r2SCAN+rVV10 gives a free-standing (101) film of 8 cation layers cut from polar orthorhombic (Pca21) ZrO2 (polar axis c, with 3 × (O replaced by 2 F) on each face per 37 Å² cell) (remark: not checked against measurements; it may have no barrier to the lower form; only metastable) a relative change in interlayer spacing from the bulk value for cation layers 7 and 8 (layer 1 at the positive face of the polarisation) of 2.6 %.
transition-state theory on r2SCAN-D4//PBE0-D3(BJ) predicts that the gas-phase reaction SiMe2Cl2 + NH3 → SiMe2Cl(NH2) + HCl (remark: not checked against measurements; the saddle lies below the separated products; the barrier from the reactants' complex may be much higher) has a log10 of the reaction frequency per molecule (s⁻¹) in 100 Pa of co-reactant at 200 °C of -2.1, a log10 of the reaction frequency per molecule (s⁻¹) in 100 Pa of co-reactant at 300 °C of -1.3 and a log10 of the reaction frequency per molecule (s⁻¹) in 100 Pa of co-reactant at 400 °C of -0.8.
r2SCAN-D4/SMD//B3LYP-D4 predicts that F⁻-mediated splitting of In(OH)F(H2O)-OIn(OH)2(H2O) (In2O3 model cluster) at its In–O bond under aqueous conditions (3 additional explicit H₂O, etchant at 1 mol L⁻¹, path starting with binding of the new group at the metal center) (remark: this method missed its lab check; in ωB97M-V/SMD it lies below a neighboring minimum, so is no barrier from that side; includes the metal's uptake of water; the metal may hold too few waters; forms with a further bridge, which can be much lower, were left out) has a relative free energy of TS2 at 25 °C (In-O cleavage, separated reactants taken as zero) of -30.7 kJ/mol.
scalar-relativistic MP2 gives a free pair of neutral rhenium and gold atoms (lowest state found, head-on (180° c.m. scattering), c.m. energies) (remark: not checked against measurements; lacks spin-orbit coupling, which matters here) a r_min at 1 eV of 2.032 Å, a r_min at 30 eV of 1.516 Å, a r_min at 100 eV of 1.249 Å and a r_min at 300 eV of 1.014 Å.
RPBE-D3//r2SCAN+rVV10 predicts that NH2 over fluorinated β-Ga2O3(010) bearing F at 2.9 nm⁻² in terminal and 8.7 nm⁻² in bridging sites (intact molecule, surface coverage 0.73 nm^-2) (remark: not checked against measurements; the surface is metastable, as it has a lower form) has an adsorption energy (negative if bound) of -1.42 eV.
ωB97M(2)//PBE0-D3(BJ) gives the gas-phase reaction BH2OCH(CH2N(CH3)2)(CH3) → CH3N(CH3)CH2CHCH2 + BH2OH (remark: the same calculation in ωB97M-V missed its lab check on main-group barriers) an activation enthalpy at 298 K (one step) of 256.7 kJ/mol.
r2SCAN+rVV10//rev-vdW-DF2 gives the reaction (CH3)3CNH2* → (CH3)3CNH* + H* on Si-terminated tetragonal MoSi2(112) (remark: not checked against measurements) a reaction energy at infinite separation of the adsorbed species of -0.40 eV.
optB88-vdW//rev-vdW-DF2 gives the reaction Ni(EtCp)* → Ni* + (EtCp)* on Ni(111) (remark: the same calculation in rev-vdW-DF2 missed its lab check; the saddle has no imaginary mode on a rigid slab; DFT didn't follow the whole path) an activation energy from the adsorbed reactant of 0.71 eV.
rev-vdW-DF2 gives an adlayer of Cp on Mo/N-terminated β-Mo2N(001) (1.08 nm² cell) a surface work function at 3.7 adsorbates/nm² of 3.78 eV, a mean Bader partial charge summed over each adsorbate, at 3.7 adsorbates per square nanometer of -0.66 e, a surface work function at 4.6 adsorbates/nm² of 4.05 eV and a mean Bader partial charge summed over each adsorbate, at 4.6 adsorbates per square nanometer of -0.55 e.
ωB97M-V without VV10//ωB97X-D3(BJ) gives gaseous Al(NCO)2 (name: bis(isocyanato)aluminium) a permanent electric dipole moment of 2.03 D.
ωB97M-V//PBE0-D3(BJ) predicts that the gas-phase reaction AlH2(Me-amd) → AlH2 + Me-amd (Me-amd: N,N'-dimethylacetamidinate) (remark: not checked against measurements) has a reaction enthalpy ΔrH at T = 298 K of 506.5 kJ/mol.
HSE06 on r2SCAN geometries predicts that an O atom (neighbours Ga at 1.85 Å (which has 3 O), Zn at 2.02 Å (4 O), In at 2.20 Å (5 O), Zn at 2.29 Å (4 O); 2.61 Å from the defect) at an O vacancy (charge +1; the missing O was bonded to 1 In, 1 Ga and 1 Zn; nearest metals Ga at 1.9 Å, Zn at 2.3 Å, In at 2.5 Å, Zn at 3.2 Å and In at 3.4 Å) in InGaZnO4 with an amorphous structure (remark: not checked against measurements; a learned potential made the glass; it may ionize in a larger cell; this form is never the stable one in HSE06) has a ¹⁷O isotropic hfcc of -81.0 MHz, an oxygen-17 principal hyperfine parameter A of smallest magnitude of -71.0 MHz, a principal ¹⁷O hyperfine coupling constant of intermediate magnitude of -71.0 MHz and a principal value of A(¹⁷O) with the largest magnitude of -101 MHz.
transition-state theory with Eckart tunneling on ωB97M-V//ωB97X-D3(BJ) gives the gas-phase protolysis Pt(MeCp)(CH3)3 + CH3OH → Pt(CH3O)(MeCp)(CH3)2 + CH4 (remark: this method missed its lab check on rates) a log10 of the fraction of collisions leading to reaction at 100 °C (high-pressure limit) of -30.7, a log10 of the fraction of collisions leading to reaction at 200 °C (high-pressure limit) of -25.5, a log10 of the fraction of collisions leading to reaction at 300 °C (high-pressure limit) of -22.0 and a log10 of the fraction of collisions leading to reaction at 400 °C (high-pressure limit) of -19.6.
HSE06 predicts that regular Si-Si bonding site near the interface of Si(001) with Si4O5N2 (1.0 Å from interface 1 into the Si, bonds to 1 O and 3 Si) (remark: one site in one model; one charge is only metastable; this method missed its lab check) has an ε(+2/0) − E_VBM, Si of -0.66 eV, an E_CBM(Si) − ε(+2/0) of 1.79 eV, a +2/0 trap level above the valence band edge of amorphous Si4O5N2 of 1.83 eV and a (+2/0) charge transition level below the CBM of amorphous Si4O5N2 of 4.17 eV.
r2SCAN on r2SCAN+rVV10 geometries predicts that an N atom (bonded to 2 H and N, and to Ti of the surface; one of 2 alike) of intact adsorbed N2H4 on bare TiN(100) surface (0.86 nm⁻² coverage) has an atoms-in-molecules (AIM) charge on N in the ground state of -0.83 e, a final-state Bader charge of N, including the core-hole charge of -1.05 e and a change in adsorbate Bader electron population from the ground state to the core-hole state (overestimates electron transfer) of 0.90.
HISS gives near-interfacial V_O in an amorphous HfO2/In3GaZn2O8 bilayer, both layers amorphous (2.5 Å from interface 1 in a-In3GaZn2O8, coordinated by 3 In and 1 Zn) (remark: one site in one model; a metastable level in HSE06; the glass itself may hold the carrier; the same calculation in HSE06 missed its lab check) a +1/0 trap level above the valence band edge of amorphous In3GaZn2O8 of 2.69 eV.
rev-vdW-DF2//r2SCAN+rVV10 gives Mo(CO)6 adsorbed on a full inhibitor layer of thiophene (bound by thiophene → C4H4S*; 2.7 per nm²), less one molecule per cell, on clean W(110) surface (simulation cell cross-section 1.48 nm²) (remark: not checked against measurements) a molecular ΔE_ads (negative for binding) of -0.46 eV.
HSE06 on r2SCAN+rVV10 geometries predicts that the (10-10) 180° domain wall in wurtzite GaN (IDB* (zigzag) inversion domain wall, biaxial strain -3% normal to the polar axis) (remark: not checked against measurements; small changes of the gap are unreliable) has a calculated bandgap (of a single domain, on the supercell's k-mesh) of 3.33 eV, a calculated bandgap (with the walls, on the supercell's k-mesh) of 3.42 eV, a ΔE_VBM relative to a single domain of -0.03 eV and a CBO relative to a single domain of 0.07 eV.
LAK with a full core hole on r2SCAN geometries gives an O atom (neighbours Ga at 1.85 Å (which has 4 O), Ga at 1.88 Å (3 O), Zn at 2.01 Å (5 O); 2.78 Å from the defect) at an O vacancy (charge 0; the missing O was bonded to 1 In, 1 Ga and 1 Zn; nearest metals Ga at 1.4 Å, In at 1.8 Å, Zn at 2.5 Å, In at 3.5 Å and In at 3.5 Å) in amorphous mixed oxide of indium, gallium and zinc in the atomic proportions 1:1:4 (broadening = 1 eV, energy calibrated to expt. ZnO peak) (remark: not checked against measurements; a learned potential made the glass) a σ_peak (O K-edge absorption, 1st of 3 peaks) of 1.16 Mb, an O K-edge absorption cross section at the 2nd of 3 peaks of 1.13 Mb and an O K-edge XANES intensity at the top of peak 3 of 3 (as a cross section) of 0.43 Mb.
PBEsol predicts that HfO2 (Pbcn, SG 60) with cerium at 6.25% of cation sites (epitaxially strained to the (001) plane of the polar phase at -3% biaxial strain, in its own lowest-energy orientation, single Hf30Ce2O64 SQS) (remark: not checked against measurements) has a calculated bandgap (counting any defect levels) of 2.30 eV.
r2SCAN+rVV10 predicts that Pca2₁ ZrO2 with 3.12% Ba on cation sites, compensated by vacancies on 1.56% of O sites ((111) layer biaxially strained by +2%, one Zr31BaO63 quasirandom cell, no configurational averaging) has a mean atomic charge of Ba from Bader analysis of 1.54 e, a mean atomic charge of Zr from Bader analysis of 2.69 e and a mean atomic charge of O from Bader analysis of -1.35 e.
r2SCAN+rVV10 gives H-covered Cu(100) at a coverage of 7.9 H atoms/nm², starting from the clean surface (1.01 nm^2 surface supercell) (remark: a rebuilt layer, which a real surface needn't reach) a pre-modification mean Bader charge of surface Cu that becomes bonded to 2 added H of -0.02 e, a mean net atomic charge (Bader) after modification, surface Cu with 2 added H neighbours of 0.21 e, an initial mean bond distance to back-bonded Cu neighbours, intact bonds, for surface Cu that takes up 2 added H of 2.501 Å and a mean d(Cu–Cu) of intact back bonds, post-modification, surface Cu with 2 added H of 2.566 Å.
transition-state theory on rev-vdW-DF2//r2SCAN+rVV10 gives the reaction EtSH → SEt* + H* (by S-H scission, opening one of the surface's Si-O bonds; EtSH = ethanethiol) on amorphous SiO2 film surface with an areal OH density of 4.1/nm² (cell footprint 1.45 nm², gas pressure set to 10 Pa) (remark: this method missed its lab check on sticking probabilities; a lower path may exist; one patch of a glass that a learned potential made; the slab has a lower form; with estimated vibrations) a log10 of the rate constant from the adsorbed state in s⁻¹ at 250 °C of -5.1.
scalar-relativistic LDA gives a free pair of neutral titanium and cadmium atoms (lowest state found, head-on (180° c.m. scattering), c.m. energies) (remark: not checked against measurements) a r_min at 1000 eV of 0.601 Å and a r_min at 3000 eV of 0.4146 Å.